Calculated properties

A pair made of lanthanum incorporated on the hafnium sublattice and fluorine incorporated on the oxygen sublattice (LaHf–FO) in ferroelectric orthorhombic HfO<sub>2</sub> (charge -1, spin 1/2, on the O site with 3 Hf at a mean 2.10 Å, about C1 symmetry, nucleus: O with 4 Hf at 2.12 to 2.22 Å, 2.12 Å from the atom with the most spin) was studied in r2SCAN on HSE06 geometries (remark: this charge is never the stable one; the electron may be partly the host's own; in a test radical the isotropic part was over 25% off the all-electron value), where its isotropic ¹⁷O hyperfine coupling a equals -16.4 MHz and its axial ¹⁷O hyperfine coupling b (A∥ = a + 2b) equals -7.50 MHz.

An O atom (bonded to 2 In and 2 Zn; 2.33 Å from the defect) at an O vacancy (charge +2; the missing O was bonded to 2 In and 2 Zn; nearest metals In at 2.0 Å, In at 2.2 Å, Zn at 2.6 Å, Zn at 2.9 Å and Zn at 3.1 Å) in amorphous indium gallium zinc oxide with an atomic ratio of In:Ga:Zn = 3:1:1 was studied in LAK on r2SCAN geometries (remark: such values missed their lab check; a learned potential made the glass; includes a lasting rearrangement of the glass), where its quadrupole coupling C_Q of ¹⁷O equals -2.87 MHz.

Within HSE06 ΔSCF on r2SCAN geometries, a hydroxyl's O at interstitial H (charge -1; with two electrons trapped on metals) in amorphous indium gallium zinc oxide with an atomic ratio of In:Ga:Zn = 5:1:6 (remark: a learned potential made the glass; most sites may ionize in a larger cell; some sites aren't minima in HSE06; most sites include a lasting rearrangement of the glass; most sites are probably less stable than at charge +1) is found to have a scatter (1σ) of the core-level O 1s binding-energy shift (over 31 sites) of 0.55 eV.

an N dangling bond (backed by two Si) near the interface of nitrided SiO2 on Si0.75Ge0.25(110) strained to Si (0.3 Å into the amorphous SiO2 from interface 2, total charge 0, reaction: N-H → bare N + H on a nearby anion) was studied in r2SCAN + harmonic transition-state theory (remark: one path at one site in one model; only H's modes are counted, with one too many at the saddle; no tunnelling; not checked against measurements), where its kinetic isotope effect on the forward rate, hydrogen over deuterium (at 125 °C) equals 2.1 and its kinetic isotope effect on the forward rate, hydrogen over deuterium (at 400 °C) equals 1.5.

Within LAK ΔSCF on r2SCAN geometries, the nearest metal to an H on metal at an O vacancy holding two H (charge +2) in amorphous oxide of In and Zn in the atomic ratio 1:3 (remark: not checked against measurements; a learned potential made the glass) is found to have a scatter (1σ) of the core-level Zn 2p binding-energy shift (over 5 sites where that is Zn) of 0.29 eV.

A neutral In atom on Al's site in clean AlSb(110) (1.61 nm² cell) was studied in ωB97M-V//r2SCAN+rVV10 (remark: r2SCAN+rVV10 missed its lab check), where its segregation energy from the sixth atomic layer to the top atomic layer (negative if favourable) equals -0.26 eV, its segregation energy from the sixth atomic layer to the second atomic layer (negative if favourable) equals -0.02 eV, its segregation energy from the sixth atomic layer to the third atomic layer (negative if favourable) equals -0.02 eV and its segregation energy from the sixth atomic layer to the fourth atomic layer (negative if favourable) equals 0.00 eV.

An O atom (neighbours Zn at 1.98 Å (which has 4 O), In at 2.05 Å (6 O), In at 2.13 Å (5 O)) in amorphous In-Ga-Zn oxide (In:Ga:Zn = 4:1:1) (defect-free, quenched sample 5, 1 eV broadening, energy scale calibrated to ZnO's measured peak) was studied in LAK with a full core hole on r2SCAN geometries (remark: such values missed their lab check; a learned potential made the glass), where its onset of the O K-edge absorption (where the cross-section reaches 0.25 Mb) equals 531.30 eV, its centroid of the O K-edge absorption (over 528 to 548 eV) equals 538.34 eV, its peak energy of the O K-edge absorption (1st of 3 peaks) equals 532.9 eV, its peak energy of the O K-edge absorption (2nd of 3 peaks) equals 537.9 eV and its peak energy of the O K-edge absorption (3rd of 3 peaks) equals 541.7 eV.

The band of the symmetric Mo-N stretch of NH bonded to two Mo and N (mixed with the skeletal bend at NH bonded to two Mo and N; one mode per cell) at the reacting site after the step N2H4 → NHNH2* + H* (N2H4 dissociates at a bond to H) on O-covered Mo(110) (2×1, 0.5 ML, threefold hollows) (1.1 nm² surface cell) was studied in PBEsol (remark: not checked against measurements; the product may have lower forms), where its infrared intensity (per cell, field normal to the surface) equals 0.4 km/mol.